Computed values

RPBE on rescaled r2SCAN geometries predicts that the N-N pair (interstitial N) in Co (Fm-3m) (108-site supercell, 4.96 Å apart, sharing no host neighbours, each N beside 6 Co) (remark: not checked against measurements) has a binding energy of the complex (positive if association is favoured) of -0.005 eV.
r²SCAN predicts that vacancy-mediated Ta diffusion in hexagonal hafnium (P63/mmc, no. 194) (on Hf's site, paired with a vacancy of Hf) (remark: not checked against measurements) has a migration barrier within the (001) plane of 1.10 eV, an upper bound on the migration barrier for three-dimensional diffusion of 1.22 eV, a maximum saddle-point energy of the dopant-moving jumps, with the lowest dopant–vacancy pair as zero of 1.10 eV and a solute–vacancy binding energy (positive = attractive) of 0.10 eV.
optB88-vdW//rev-vdW-DF2 predicts that the reaction MoCp(CO)2(NO)* + H* → Mo(CO)2(NO)* + CpH* on Mo(111) (remark: the same calculation in rev-vdW-DF2 missed its lab check; an adsorbate's ring lies on the surface, and has nearly left its metal; the saddle is only one stage's, and another may be higher; DFT didn't follow the whole path) has an Ea relative to separately adsorbed reactants of 1.54 eV.
r2SCAN on r2SCAN+rVV10 geometries gives the reaction Si-O + H2 → Si-H + H-O of one molecule with one Si-O bond in amorphous phase of ZrSiO4 (at one 1.59 Å bond picked for a low transition state, with the attacked Si bonded to 4 O, and the leaving O to 1 Si and 1 Zr at an angle of 126° to the bond) (remark: barely checked against measurements; a learned potential made the glass; other bonds change too; probably about 0.2 eV too low, to judge by coupled cluster on molecules; the search is unsure in glasses with a metal; the highest of 2 saddles; the attacked bond doesn't fully break) an E(TS) − E(free molecule) − E(empty glass) of 1.55 eV and a reaction barrier measured from the molecule's most stable state beside the bond of 1.38 eV.
LAK on r2SCAN geometries gives an O atom (bonded to 3 Ga at 1.86 to 1.92 Å) in amorphous multicomponent oxide with In, Ga and Zn cations in a mole ratio of 1:4:1 (defect-free, quenched sample 3) (remark: such values missed their lab check; a learned potential made the glass) a ¹⁷O QCC (C_Q) of 5.51 MHz.
r²SCAN gives cubic aluminum antimonide (F-43m, no. 216) (in shear on (111) along [11-2], other stresses relaxed) (remark: on a k-mesh that may miss the band edges) a calculated E_gap (shear strain = 0%) of 1.50 eV, a calculated E_gap (shear strain = 1.4%) of 1.40 eV, a calculated E_gap (shear strain = 3.5%) of 1.26 eV, a calculated E_gap (shear strain = 7%) of 1.00 eV, a calculated E_gap (shear strain = 10.5%) of 0.74 eV and a calculated E_gap (shear strain = 14%) of 0.50 eV.
r2SCAN+rVV10 on rev-vdW-DF2 geometries predicts that an ordered monolayer of the alcohol C12H26O (R-OH → RO* + ½ H2, R = dodecyl) on (111) face of bare iridium (4.49 molecules per nm², 2 per cell) (remark: not checked against measurements; a thicker slab probably binds a little more strongly) has a monolayer formation energy per molecule from the uncoated substrate and the vapor (negative values favorable) of -1.03 eV.
LC-ωPBE-D3(BJ)/SMD//B3LYP-D4 predicts that the aqueous cleavage of the Si-O bond of Si-OH at a corner of the cube Si8O12, whose other corners bear H (a cluster model of SiO2) by HF (3 further explicit waters, etchant at 1 mol/L, associative path) (remark: this method missed its lab check) has a ΔG‡ at 25 °C (maximum rise in G from the reactants or any prior minimum) of 62.9 kJ mol⁻¹ and a lg(k/s⁻¹) per bond from Eyring theory at 25 °C and c(etchant) = 1 mol/L of 1.8.
r²SCAN gives interstitially incorporated Ir in amorphous CaMgSi2O6 (charge 0, mean over cells) (remark: not checked against measurements; a learned potential made the glass) a barrier for 10 Å migration out of its deepest site of 2.60 eV.
r²SCAN gives oxygen vacancy (V_O) in the vicinity of the GeO2/Ge(001) interface (2.7 Å into the amorphous GeO2 from interface 1, at a site bonded to 2 Ge) (remark: one site in one model; one charge is only metastable; includes a wider rearrangement of the stack; its rebonding leaves an atom further out short of a bond; not converged with the cell's size; the same calculation in HSE06 missed its lab check) a 0/-2 trap level above the germanium valence band edge of 0.37 eV.
harmonic transition-state theory on optB88-vdW//rev-vdW-DF2 predicts that the reaction Ru(dmbd)(CO)3* → Ru(dmbd)(CO)2* + CO* on Ru(10-15) precovered with 11.8 H per nm² (1.69 nm² cell, dmbd: 2,3-dimethylbutadiene) (remark: the same calculation in rev-vdW-DF2 missed its lab check on clean surfaces' barriers; an adsorbed state may be short-lived; it may split as it lands; may be too fast, as any rise to the separated fragments isn't counted) has a log10 of the forward rate coefficient in s⁻¹ at 200 °C of 10.4, a log10 of the forward rate coefficient in s⁻¹ at 300 °C of 10.7 and a log10 of the forward rate coefficient in s⁻¹ at 400 °C of 10.9.
binary-encounter-Bethe (BEB) theory on G0W0 levels//ωB97X-D3(BJ) predicts that gaseous NbF5 (name: niobium pentafluoride) (remark: not checked against measurements) has an electron-impact ionization rate constant (Maxwellian EEDF, Te = 2 eV) of 1.8e-17 m³/s, an electron-impact ionization rate constant (Maxwellian EEDF, Te = 3 eV) of 3.6e-16 m³/s, an electron-impact ionization rate constant (Maxwellian EEDF, Te = 5 eV) of 4.5e-15 m³/s and an electron-impact ionization rate constant (Maxwellian EEDF, Te = 10 eV) of 3.8e-14 m³/s.
G0W0@ωB97X-D3(BJ)//ωB97X-D3(BJ) gives gaseous Ge(SH) (name: (sulfanyl)germanium) (remark: not checked against measurements) an electron binding energy of occupied level 7, numbered downward from the highest with degenerate levels taken together of 16.3 eV and an electron binding energy of occupied level 8, numbered downward from the highest with degenerate levels taken together of 22.7 eV.
r²SCAN predicts that Ga-site Co in beta-gallium oxide (on the Ga site with 6 O neighbours at a mean 2.00 Å, net spin 2 μB at charge 0 and 3 μB at charge -1, in a metastable form at charge 0) (remark: a lower electronic state was found; such energies were too low in their lab check) has a vertical PL energy, conduction band electron captured by the defect at q = 0 of 0.17 eV and a vertical electron photoionization energy of the defect in charge state -1 of 2.18 eV.
r2SCAN+rVV10 predicts that polar o-ZrO2 co-doped on the cation sublattice with Sc (3.12%) and V (3.12%) (stress-free, one quasi-random Zr30ScVO64 cell, uniform polarization reversal with the polar and spacer layers swapping roles) has an average anion displacement relative to the cations of 0.529 angstrom and a Z* of an anion averaged over its travel of -1.96 e.
r²SCAN gives Hf-site Nb neighboring Hf-site Y in m-hafnium oxide (charge 0) (remark: such values missed their lab check) an O 1s XPS binding energy shift from the pristine host (initial-state approximation, one atom 0.6 Å away from the defect center) of 0.43 eV, an O 1s binding energy shift from the defect-free crystal in the initial-state approximation, for one atom 2.4 Å from the defect centre (lower value of 2 site types at this distance) of -0.30 eV, an O 1s BE(defective) − BE(pristine), initial state only, single atom, higher-valued of 2 kinds of site at 2.4 Å from the defect centre of 0.32 eV, an O 1s XPS binding energy shift from the pristine host (initial-state approximation, one atom 2.5 Å away from the defect center) of -0.32 eV, an O 1s XPS binding energy shift from the pristine host (initial-state approximation, one atom 2.8 Å away from the defect center) of 0.69 eV and an O 1s XPS binding energy shift from the pristine host (initial-state approximation, one atom 2.9 Å away from the defect center) of 0.09 eV.
LAK on r2SCAN geometries gives an O atom (bonded to 1 In and 3 Zn; 3.92 Å from the defect) at interstitial H (charge +1; as a hydroxyl; nearest metals Zn at 2.3 Å, Ga at 2.5 Å, Ga at 2.6 Å, In at 2.6 Å and In at 2.9 Å) in amorphous multicomponent oxide with In, Ga and Zn cations in a mole ratio of 2:1:3 (remark: such values missed their lab check; a learned potential made the glass) a ¹⁷O QCC (C_Q) of 0.90 MHz.
r2SCAN+rVV10 gives Y,Nb co-doped antipolar orthorhombic Pbca HfO2 with 6.25% Y and 6.25% Nb on the cation sites (clamped to the polar phase's (001) plane at 0% biaxial strain, in its own lowest orientation, one quasi-random Hf28Y2Nb2O64 cell) an average effective coordination number of Y of 6.8, a mean bond length at Y sites of 2.258 angstrom, an average effective coordination number of Hf of 6.8, a mean bond length at Hf sites of 2.133 angstrom, an average effective coordination number of Nb of 6.7 and a mean bond length at Nb sites of 2.052 angstrom.
r2SCAN+rVV10 predicts that the 16-formula-unit anatase TiO2 cell containing 1 substitutional In_Ti and 1 interstitial Li_i (lowest arrangement found, stress-free, space group Pm, the ideal anatase cell's axes a ≤ b) (remark: not checked against measurements; functionals give different space groups; the cell is polar, so this may be a frozen ferroelectric's response; includes local shifts around the defects) has an ionic polarisation using formal charges of 1.3 μC/cm².
PBEsol on HSE06 geometries gives interstitial C (charge 0; 5.7 Å into the amorphous SiO2 from the interface; nearest its centre are C at 0.0 Å, O at 1.2 Å and Si at 1.9 Å) in a stack of SiO2/4H-SiC(1-100) (remark: atoms' shifts narrowly missed their lab check; one small model of the interface) a change in initial-state O 1s binding energy caused by the defect at one atom 3.5 Å from its centre of -0.08 eV, a change in initial-state O 1s binding energy caused by the defect at one atom 3.6 Å from its centre of -0.10 eV, a change in initial-state Si 2p binding energy caused by the defect at one atom 3.7 Å from its centre of -0.06 eV and a change in initial-state Si 2p binding energy caused by the defect at one atom 3.9 Å from its centre of -0.09 eV.
r2SCAN-D4//ωB97X-D3(BJ) predicts that HfI4 + SiH(CH3)3 → HfHI3 + SiI(CH3)3 (gas-phase ligand exchange) (remark: not checked against measurements) has an enthalpic barrier at 298 K from infinitely separated reactants along the singlet reaction path of 95.7 kJ mol⁻¹.
CCSD(T)//ωB97X-D3(BJ) predicts that gaseous LaCl2(OiPr) (name: dichloro(isopropoxo)lanthanum) (remark: not checked against measurements) has an ionisation energy (vertical) of 10.12 eV, an adiabatic ionization potential of 9.28 eV, a vertical electron affinity EA_v of 0.99 eV, an electron affinity (adiabatic) of 1.07 eV and a negative-ion vertical detachment energy of 1.21 eV.
r²SCAN predicts that Be at a substitutional site neighboring Mg at a substitutional site in diamond (carbon) (charge -2) (remark: such values missed their lab check; one k-point can split like atoms by about 0.3 eV) has an average change in carbon 1s binding energy from its perfect-crystal value for 3 atoms 1.7 Å from the defect center (initial-state approximation) of -3.12 eV, an average change in carbon 1s binding energy from its perfect-crystal value for 3 atoms 2.6 Å from the defect center (initial-state approximation) of -4.77 eV, an average change in carbon 1s binding energy from its perfect-crystal value for 3 atoms 2.7 Å from the defect center (initial-state approximation) of -0.75 eV, an average change in carbon 1s binding energy from its perfect-crystal value for 3 atoms 2.9 Å from the defect center (initial-state approximation) of -1.82 eV and an average change in carbon 1s binding energy from its perfect-crystal value for 3 atoms 3.1 Å from the defect center (initial-state approximation) of -0.71 eV.
rev-vdW-DF2 gives the band of the rock of CH3 bonded to N (mixed with the antisymmetric N-C stretch of CH3 bonded to N; the 4th highest in wavenumber of 4 such; 4 modes per cell) at the reacting site after the step O-H* + SiMe2(NMe2)2 → O-SiMe(NMe2)2* + CH4 on amorphous SiO2 with 4.1 OH per nm² (1.5 nm² cell) (remark: not checked against measurements; one small patch, and a learned potential made the glass; the product may have lower forms) an IIR per cell (E ⊥ surface) of 5.0 km/mol.
harmonic transition-state theory on r2SCAN+rVV10//rev-vdW-DF2 predicts that hydrogen loss from adsorbed CH3CH2OH (CH3CH2OH* → CH2CH2OH* + H*) on the Rh(111) slab carrying 1.9 preadsorbed C5H4Me groups per nm² (1.57 nm² cell) (remark: the same calculation in rev-vdW-DF2 missed its lab check on clean surfaces' barriers; the slab's lower magnetic state isn't used) has a log10 of the forward rate coefficient in s⁻¹ at 200 °C of 6.1, a log10 of the forward rate coefficient in s⁻¹ at 300 °C of 7.2, a log10 of the forward rate coefficient in s⁻¹ at 400 °C of 7.9 and a log10 of the reverse rate coefficient in s⁻¹ per surface site at 300 °C, for unit coverages of the reacting species of 6.5.
harmonic transition-state theory on optB88-vdW//rev-vdW-DF2 predicts that the reaction CH2CH* → C2H2* + H* on Al/Rh-terminated RhAl(110) precovered with 15.8 Al per nm² (1.01 nm² cell) (remark: the same calculation in rev-vdW-DF2 missed its lab check on clean surfaces' barriers; the surface itself rearranges) has a log10 of the forward rate coefficient in s⁻¹ at 200 °C of 4.3, a log10 of the forward rate coefficient in s⁻¹ at 300 °C of 5.8, a log10 of the forward rate coefficient in s⁻¹ at 400 °C of 6.9 and a log10 of the reverse rate coefficient in s⁻¹ per surface site at 300 °C, for unit coverages of the reacting species of 6.0.
r²SCAN gives an In atom (with a share of the trapped electrons; neighbours O at 2.10, 2.13 and 2.21 Å; nearest metal Zn at 3.01 Å; 2.43 Å from the defect) at interstitial H (charge -1; as a hydroxyl; nearest metals In at 2.4 Å, In at 2.7 Å, In at 2.8 Å, In at 2.8 Å and Zn at 3.2 Å) in In-Zn-O in the amorphous phase (In:Zn at. ratio 5:1) (remark: not checked against measurements; a learned potential made the glass; it may ionize in a larger cell; metals trap two of the electrons, and in HSE06 such forms are almost never as stable as charge +1; includes a lasting rearrangement of the glass; without the cell's charged background, about 0.2 eV higher per unit of positive charge; with the core hole its sign may differ) an In 1s binding energy shift in the initial-state approximation, relative to the In mean in the pristine film of 0.47 eV and an initial-state contribution to the In 1s binding energy shift, referenced to the same atom with no defect present of -0.27 eV.
DD-PBE0 on r2SCAN geometries predicts that an extra Ti atom in amorphous HfAl2O5 (charge +4, mean over cells) (remark: not checked against measurements; a learned potential made the glass; a lower path may be missing) has a barrier for 10 Å migration out of its deepest site of 5.08 eV.
HSE predicts that Ga-site Ba in gallium phosphide (remark: not checked against measurements) has an acceptor level (0/-) above Ev of 1.04 eV and an acceptor level (0/-) below Ec of 1.22 eV.
r2SCAN molecular dynamics gives one impact of a neutral 25 eV Ar atom on bare a-InGaZnO4 (incident along the normal, aimed at a point 0.1 Å from the middle of the widest gap between the top atoms, on a line that passes 1.13 Å from O 1.8 Å below the top and 1.83 Å from Zn 2.4 Å below the top, slab at 0 K, depths below the host's highest atom, negative above it) (remark: one trajectory, not a mean; a learned potential made the glass) a depth of the projectile at t = 393.3 fs of -2.75 angstrom.
CCSD(T)//ωB97X-D3(BJ) predicts that the reaction TiCl4(AsH3)(g) + e⁻ → TiCl3(AsH3)⁺(g) + Cl⁻(g) + e⁻ (remark: not checked against measurements; some of this molecule's thresholds have a large triples correction) has a thermochemical threshold Eth(0 K) of 7.24 eV.
HSE06 on r2SCAN geometries predicts that the recoil ejection of SiCl(NH2) from the surface of rearranged amorphous Si3N4 with NH2 and NH, then modified by adding 3.4 HCl per nm² (kick along the outward normal to the group SiCl(NH2) as a whole, which has 2 Si-N bonds to the surface and whose Si lies 1.89 Å below the highest atom, 1.16 nm² cell at 0 K) (remark: not checked against measurements; a learned potential made the glass) has a frozen-fragment dissociation energy for loss of neutral SiCl(NH2) of 8.03 eV.